Crystal; System; Method; Remark; Result
reaction Al(N(CH3)2)(acac)* → Al(acac)* + N(CH3)2* on Al/Cu-terminated θ-CuAl2(101); acac: acetylacetonate; optB88-vdW//rev-vdW-DF2; the same calculation in rev-vdW-DF2 missed its lab check; energy barrier for the surface reaction from the adsorbed initial state 1.01 eV
the reaction CH3CC* → CH2CC* + H* on Co/Si-terminated CoSi2(110); -; RPBE//rev-vdW-DF2; -; energy barrier for the surface reaction from the adsorbed initial state 1.41 eV
bond scission of adsorbed OCHCC(O)O that gives CHCC(O)O* and O* on iridium (100); -; r2SCAN+rVV10//rev-vdW-DF2; "the same calculation in rev-vdW-DF2 missed its lab check; the barrier may be too low, as DFT didn't follow the whole path"; energy barrier for the surface reaction from the adsorbed initial state 1.16 eV
the reaction N2H4* → 2 NH2* on Mo(110) precovered with 1.1 C6H6 per nm²; 1.75 nm² cell; rev-vdW-DF2; this method missed its lab check on clean surfaces' barriers; "energy barrier for the surface reaction from the adsorbed initial state 0.41 eV; transition-state energy relative to the separately adsorbed products 3.14 eV"
elementary step CH2CCHCCH* → CH2CCHCC* + H* on the Al/Cu-terminated η2-CuAl(001) surface, with cell axes ordered b < c < a; -; r2SCAN+rVV10//rev-vdW-DF2; the same calculation in rev-vdW-DF2 missed its lab check; "energy barrier for the surface reaction from the adsorbed initial state 0.94 eV; apparent activation barrier, referenced to the gas-phase reactant -2.13 eV"
elementary step SiHN(C(CH3)(NCH3))(CH3)* → H* + SiN(C(CH3)(NCH3))(CH3)* on Ni/Si-terminated NiSi(010), axis setting b < a < c; -; r2SCAN+rVV10//rev-vdW-DF2; the same calculation in rev-vdW-DF2 missed its lab check; energy barrier for the surface reaction from the adsorbed initial state 0.66 eV
the reaction SiH3N(CH3)2* → N(CH3)2* + SiH3* on Si-terminated tetragonal WSi2(112) precovered with 14.5 F per nm²; 1.24 nm² cell; r2SCAN+rVV10//rev-vdW-DF2; "the same calculation in rev-vdW-DF2 missed its lab check on clean surfaces' barriers; the surface itself rearranges; the layer rearranges into a higher form than its reference, and a lower one may exist; the layer has a lower arrangement that the search missed; the barrier may be too high, as the path starts above the reactants' lowest state; may include a further rebuilding of the surface"; energy barrier for the surface reaction from the adsorbed initial state 2.66 eV
the reaction CH3CH* → CH2CH* + H* on Hf/N-terminated HfN(100); -; optB88-vdW//rev-vdW-DF2; the same calculation in rev-vdW-DF2 missed its lab check; energy barrier for the surface reaction from the adsorbed initial state 0.56 eV
reaction Nb(CH3)* → Nb* + CH3* on Si-terminated NbSi2(10-12) precovered with 9.8 Si per nm²; lateral cell area: 1.53 nm²; optB88-vdW//rev-vdW-DF2; "the same calculation in rev-vdW-DF2 missed its lab check on clean surfaces' barriers; the surface itself rearranges"; "energy barrier for the surface reaction from the adsorbed initial state 0.57 eV; transition-state energy relative to the separately adsorbed products 1.33 eV"
the reaction Zr(CH3O)(MeCp)2* → Zr(CH3O)(MeCp)* + (MeCp)* on Si-terminated ZrSi2(021) (axes c < a < b); -; r2SCAN+rVV10//rev-vdW-DF2; "the same calculation in rev-vdW-DF2 missed its lab check; a much lower path may exist"; energy barrier for the surface reaction from the adsorbed initial state 1.19 eV
the reaction CH3CCH2* → CH2CCH2* + H* on Al-terminated NiAl(100); -; optB88-vdW//rev-vdW-DF2; the same calculation in rev-vdW-DF2 missed its lab check; energy barrier for the surface reaction from the adsorbed initial state 1.00 eV
the reaction HCHO* → CH2* + O* on Ru(0001) precovered with 1.9 (Cp) per nm²; 1.59 nm² cell; rev-vdW-DF2; this method missed its lab check on clean surfaces' barriers; "energy barrier for the surface reaction from the adsorbed initial state 0.92 eV; transition-state energy relative to the separately adsorbed products 1.91 eV"
surface reaction CH3CH2CH2C_ads → CH3CH2CHC_ads + H_ads on C54-type TiSi2(131) terminated by both Si and Ti atoms (axis convention a < b < c); -; optB88-vdW//rev-vdW-DF2; the same calculation in rev-vdW-DF2 missed its lab check; energy barrier for the surface reaction from the adsorbed initial state 0.77 eV
the reaction Si2Cl6* → 2 SiCl3* on Si-terminated IrSi(011) (axes b < a < c) precovered with 19.1 Ir per nm²; 1.57 nm² cell; rev-vdW-DF2; "this method missed its lab check on clean surfaces' barriers; the surface itself rearranges; DFT didn't follow the whole path; the saddle is mainly another motion than the bond's breaking"; energy barrier for the surface reaction from the adsorbed initial state 0.66 eV
the reaction CHOH* → COH* + H* on Rh(100); -; optB88-vdW//rev-vdW-DF2; the same calculation in rev-vdW-DF2 missed its lab check; energy barrier for the surface reaction from the adsorbed initial state 0.34 eV
the reaction HCN* → CH* + N* on Pt(111); -; RPBE//rev-vdW-DF2; -; "energy barrier for the surface reaction from the adsorbed initial state 1.64 eV; apparent activation barrier, referenced to the gas-phase reactant 1.17 eV"
the reaction SiH2Cl2* → SiHCl2* + H* on Si-terminated PtSi(011) (axes b < a < c) precovered with 5.1 F per nm²; 1.58 nm² cell; optB88-vdW//rev-vdW-DF2; the same calculation in rev-vdW-DF2 missed its lab check on clean surfaces' barriers; "energy barrier for the surface reaction from the adsorbed initial state 0.57 eV; transition-state energy relative to the separately adsorbed products 0.52 eV"
reaction Ti(N(CH3)2)2Cl2* → Ti(N(CH3)2)Cl2* + N(CH3)2* on Al-terminated Al3Ti(110) precovered with 17.1 H per nm²; lateral cell area: 1.4 nm²; optB88-vdW//rev-vdW-DF2; "the same calculation in rev-vdW-DF2 missed its lab check on clean surfaces' barriers; the layer rearranges into a higher form than its reference, and a lower one may exist; the search may have missed a lower arrangement of the layer"; "energy barrier for the surface reaction from the adsorbed initial state 0.54 eV; apparent activation barrier, referenced to the gas-phase reactant -0.99 eV; TS energy shift, covered minus clean surface, gas-referenced 0.59 eV"
reaction AlH3(N(CH3)3)* → AlH2(N(CH3)3)* + H* on Al-terminated RuAl(100) precovered with 2.5 (EtCp) per nm²; lateral cell area: 1.61 nm²; r2SCAN+rVV10//rev-vdW-DF2; "the same calculation in rev-vdW-DF2 missed its lab check on clean surfaces' barriers; the layer rearranges into a higher form than its reference, and a lower one may exist; the search may have missed a lower arrangement of the layer"; energy barrier for the surface reaction from the adsorbed initial state 1.46 eV
reaction Mo(C6H6)* → Mo(cyclo[CCHCHCHCHCH])* + H* on Mo/Si-terminated tetragonal MoSi2(110); -; RPBE//rev-vdW-DF2; -; energy barrier for the surface reaction from the adsorbed initial state 1.29 eV
reaction SiH2Cl2* → SiHCl2* + H* on Ni-terminated δ-Ni2Si(100) (axes b < a < c) precovered with 5.7 CO per nm²; lateral cell area: 1.05 nm²; rev-vdW-DF2; "this method missed its lab check on clean surfaces' barriers; the layer rearranges into a higher form than its reference, and a lower one may exist; an adsorbed state may be short-lived"; energy barrier for the surface reaction from the adsorbed initial state 0.04 eV
dissociation of adsorbed Al(CH3O)I2 into Al(CH3O)I* and I* on Al-terminated ZrAl3(110) (D0₂₃ structure); -; r2SCAN+rVV10//rev-vdW-DF2; the same calculation in rev-vdW-DF2 missed its lab check; "energy barrier for the surface reaction from the adsorbed initial state 0.05 eV; apparent activation barrier, referenced to the gas-phase reactant -3.15 eV"
dissociation of adsorbed SiHI2 into adsorbed SiI2 and H on the Cl-covered, Si-terminated Mo3Si(110) surface (4.4 Cl nm⁻²); lateral cell area: 1.35 nm²; r2SCAN+rVV10//rev-vdW-DF2; "the same calculation in rev-vdW-DF2 missed its lab check on clean surfaces' barriers; the layer rearranges into a higher form than its reference, and a lower one may exist"; energy barrier for the surface reaction from the adsorbed initial state 0.26 eV